Computed values

At the rev-vdW-DF2 level, an ordered monolayer of the sulfonic acid C8H18O3S (R-SO3H → RSO3* + ½ H2, R = octyl) on adsorbate-free Pt(111) surface (5 molecules per nm², 1 per cell) (remark: not checked against measurements; includes a rearrangement of the surface) shows an energy change per molecule on reaction of the gas with the uncoated surface (negative if energy is released) of -0.98 eV and a grafting energy per unit area from the vapour onto the ungrafted surface (negative = favourable) of -4.9 eV/nm².
At the r2SCAN+rVV10 on rev-vdW-DF2 geometries level, an ordered monolayer of the carboxylic acid C12H25NO2 (R-COOH → RCOO* + ½ H2, R = 11-aminoundecyl) on bare W(110) (4.72 molecules per nm², 1 per cell) (remark: not checked against measurements; a carboxylate has bent over, and binds through its carbon too) shows an energy change per molecule on reaction of the gas with the uncoated surface (negative if energy is released) of -3.34 eV.
According to optB88-vdW on rev-vdW-DF2 geometries, an ordered monolayer of the phosphonic acid C4H11O3P (R-PO(OH)2 → RPO3H* + H*, R = butyl, H* on a surface anion) on pristine RuO2(110) (3.4 molecules per nm², 2 per cell) (remark: not checked against measurements; r2SCAN+rVV10's magnetism here may be an artefact; a proton has passed between the heads, so the equation gives their average form; without spin, though the layer may be magnetic) has an energy change per molecule on reaction of the gas with the uncoated surface (negative if energy is released) of -3.56 eV.
According to optB88-vdW on rev-vdW-DF2 geometries, an ordered monolayer of the alcohol C4H10O (R-OH → RO* + H*, R = butyl, H* on a surface anion) on bare tetragonal SrTiO3(001), SrO-ended (3.3 molecules per nm², 1 per cell) (remark: not checked against measurements) has an energy change per molecule on reaction of the gas with the uncoated surface (negative if energy is released) of -1.81 eV.
At the BEEF-vdW on rev-vdW-DF2 geometries level, an ordered monolayer of the carboxylic acid C9H18O2 (R-COOH → RCOO* + ½ H2, R = octyl) on adsorbate-free Ni(111) surface (3.85 molecules per nm², 1 per cell) (remark: not checked against measurements) shows an energy change per molecule on reaction of the gas with the uncoated surface (negative if energy is released) of -1.19 eV and a WF of the uncoated surface of 5.28 eV.
According to r2SCAN+rVV10 on rev-vdW-DF2 geometries, an ordered monolayer of the amine C10H6F17N (R-NH2 → RNH2*, R = 1H,1H,2H,2H-perfluorodecyl) on adsorbate-free Au(111) surface (2.75 molecules per nm², 1 per cell) (remark: not checked against measurements; without the herringbone reconstruction) has an energy change per molecule on reaction of the gas with the uncoated surface (negative if energy is released) of -1.66 eV and a WF of the uncoated surface of 5.28 eV.
According to rev-vdW-DF2, an ordered monolayer of the sulfonic acid C18H38O3S (R-SO3H → RSO3* + H*, R = octadecyl, H* on a surface anion) on adsorbate-free wurtzite-structure ZnO(10-10) (2.98 molecules per nm², 1 per cell) (remark: not checked against measurements) has an energy change per molecule on reaction of the gas with the uncoated surface (negative if energy is released) of -4.11 eV and a grafting energy per unit area from the vapour onto the ungrafted surface (negative = favourable) of -12.2 eV/nm².
At the r2SCAN+rVV10 on rev-vdW-DF2 geometries level, an ordered monolayer of the thiol C11H25NS (R-SH → RS* + H*, R = 11-aminoundecyl, H* on a surface anion) on bare monoclinic WO3(001) substrate (3.69 molecules per nm², 2 per cell) (remark: not checked against measurements; protons moved, so the layer isn't quite the equation's product) shows an energy change per molecule on reaction of the gas with the uncoated surface (negative if energy is released) of -1.91 eV.
According to BEEF-vdW on rev-vdW-DF2 geometries, an ordered monolayer of the thiol C6H6S (R-SH → RS* + H*, R = phenyl, H* on a surface anion) on bare rutile GeO2(110) (4.2 molecules per nm², 3 per cell) (remark: not checked against measurements; sensitive to the slab's thickness; not every molecule is bonded to the surface; protons moved, so the layer isn't quite the equation's product) has an energy change per molecule on reaction of the gas with the uncoated surface (negative if energy is released) of -1.02 eV.
According to rev-vdW-DF2, an ordered monolayer of the phosphonic acid C6H7O3P (R-PO(OH)2 → RPO3H* + ½ H2, R = phenyl) on bare CoSi2(111), ending in a Si-Co-Si trilayer (3.28 molecules per nm², 2 per cell) (remark: not checked against measurements; a proton has passed between the heads, so the equation gives their average form) has an energy change per molecule on reaction of the gas with the uncoated surface (negative if energy is released) of -2.22 eV and a grafting energy per unit area from the vapour onto the ungrafted surface (negative = favourable) of -7.3 eV/nm².
According to optB88-vdW on rev-vdW-DF2 geometries, an ordered monolayer of the silanetriol C11H26O4Si (O-H* + R-Si(OH)3 → O-Si(OH)2R* + H2O, R = 11-hydroxyundecyl) on 4H-SiC(0001), with one OH on each top Si atom (4.88 molecules per nm², 2 per cell) (remark: not checked against measurements; on the hexagonally stacked one of this polytype's two terraces; the silanes aren't cross-linked) has an energy change per molecule on reaction of the gas with the uncoated surface (negative if energy is released) of -1.21 eV.
According to BEEF-vdW on rev-vdW-DF2 geometries, an ordered monolayer of the carboxylic acid C8H8O2 (R-COOH → RCOO* + ½ H2, R = benzyl) on adsorbate-free Cu(111) surface (3.64 molecules per nm², 1 per cell) (remark: not checked against measurements) has an energy change per molecule on reaction of the gas with the uncoated surface (negative if energy is released) of -0.57 eV and a WF of the uncoated surface of 4.99 eV.
According to r2SCAN+rVV10 on rev-vdW-DF2 geometries, an ordered monolayer of the phosphonic acid C8H19O3P (R-PO(OH)2 → RPO3H* + H*, R = octyl, H* on a surface anion) on pristine MgO(100) (3.79 molecules per nm², 1 per cell) (remark: not checked against measurements) has an energy change per molecule on reaction of the gas with the uncoated surface (negative if energy is released) of -3.08 eV.
At the BEEF-vdW on rev-vdW-DF2 geometries level, an ordered monolayer of the phosphonic acid C11H26NO3P (R-PO(OH)2 → RPO3H* + ½ H2, R = 11-aminoundecyl) on adsorbate-free Ta(110) surface (4.35 molecules per nm², 1 per cell) (remark: not checked against measurements) shows an energy change per molecule on reaction of the gas with the uncoated surface (negative if energy is released) of -3.54 eV and a WF of the uncoated surface of 5.01 eV.
At the rev-vdW-DF2 level, an ordered monolayer of the phosphonic acid C4H11O3P (R-PO(OH)2 → RPO3H* + H*, R = butyl, H* on a surface anion) on bare GaN(10-10) (4.06 molecules per nm², 2 per cell) (remark: not checked against measurements; protons moved, so the layer isn't quite the equation's product) shows an energy change per molecule on reaction of the gas with the uncoated surface (negative if energy is released) of -4.54 eV and a grafting energy per unit area from the vapour onto the ungrafted surface (negative = favourable) of -18.4 eV/nm².
According to BEEF-vdW on rev-vdW-DF2 geometries, an ordered monolayer of the thiol C11H22S (R-SH → RS* + ½ H2, R = undec-10-enyl) on adsorbate-free Al(111) surface (4.84 molecules per nm², 1 per cell) (remark: not checked against measurements; a thicker slab binds a little more weakly) has an energy change per molecule on reaction of the gas with the uncoated surface (negative if energy is released) of -1.54 eV.
At the r2SCAN+rVV10 on rev-vdW-DF2 geometries level, an ordered monolayer of the sulfonic acid C10H5F17O3S (R-SO3H → RSO3* + H*, R = 1H,1H,2H,2H-perfluorodecyl, H* on a surface anion) on adsorbate-free rutile-type TiO2(110) (2.61 molecules per nm², 1 per cell) (remark: not checked against measurements; sensitive to the slab's thickness) shows an energy change per molecule on reaction of the gas with the uncoated surface (negative if energy is released) of -3.27 eV.
At the rev-vdW-DF2 level, an ordered monolayer of the thiol C18H38S (R-SH → RS* + ½ H2, R = octadecyl) on adsorbate-free Nb(110) surface (3.72 molecules per nm², 2 per cell) (remark: not checked against measurements) shows an energy change per molecule on reaction of the gas with the uncoated surface (negative if energy is released) of -4.17 eV, a grafting energy per unit area from the vapour onto the ungrafted surface (negative = favourable) of -15.5 eV/nm² and a WF of the uncoated surface of 4.70 eV.
According to r2SCAN+rVV10 on rev-vdW-DF2 geometries, an ordered monolayer of the amine C8H19N (R-NH2 → RNH2*, R = octyl) on bare WC(0001), ending in W (3.9 molecules per nm², 2 per cell) (remark: not checked against measurements) has an energy change per molecule on reaction of the gas with the uncoated surface (negative if energy is released) of -1.82 eV and a WF of the uncoated surface of 5.15 eV.
According to optB88-vdW on rev-vdW-DF2 geometries, an ordered monolayer of the alcohol C8H18O (R-OH → RO* + H*, R = octyl, H* on a surface anion) on pristine AlN(10-10) (4.32 molecules per nm², 2 per cell) (remark: not checked against measurements) has an energy change per molecule on reaction of the gas with the uncoated surface (negative if energy is released) of -4.08 eV.
At the rev-vdW-DF2 level, an ordered monolayer of the alcohol C4H10O (R-OH → RO* + H*, R = butyl, H* on a surface anion) on bare monoclinic ZrO2(001) substrate (2.48 molecules per nm², 2 per cell) (remark: not checked against measurements; the surface may rebuild to a lower form) shows an energy change per molecule on reaction of the gas with the uncoated surface (negative if energy is released) of -2.28 eV and a grafting energy per unit area from the vapour onto the ungrafted surface (negative = favourable) of -5.7 eV/nm².
At the r2SCAN+rVV10 on rev-vdW-DF2 geometries level, an ordered monolayer of the carboxylic acid C9H18O2 (R-COOH → RCOO* + ½ H2, R = octyl) on adsorbate-free Ir(111) surface (5.24 molecules per nm², 1 per cell) (remark: not checked against measurements; a thicker slab probably binds a little more strongly) shows an energy change per molecule on reaction of the gas with the uncoated surface (negative if energy is released) of -1.49 eV.
At the rev-vdW-DF2 level, an ordered monolayer of the sulfonic acid C6H6O3S (R-SO3H → RSO3* + ½ H2, R = phenyl) on adsorbate-free Co(0001) surface (4.76 molecules per nm², 2 per cell) (remark: not checked against measurements) shows an energy change per molecule on reaction of the gas with the uncoated surface (negative if energy is released) of -1.63 eV, a grafting energy per unit area from the vapour onto the ungrafted surface (negative = favourable) of -7.7 eV/nm² and a WF of the uncoated surface of 5.23 eV.
At the rev-vdW-DF2 level, an ordered monolayer of the amine C12H27N (R-NH2 → RNH2*, R = dodecyl) on pristine ZrN(100) (3.82 molecules per nm², 2 per cell) (remark: not checked against measurements) shows an energy change per molecule on reaction of the gas with the uncoated surface (negative if energy is released) of -1.90 eV, a grafting energy per unit area from the vapour onto the ungrafted surface (negative = favourable) of -7.2 eV/nm² and a WF of the uncoated surface of 2.73 eV.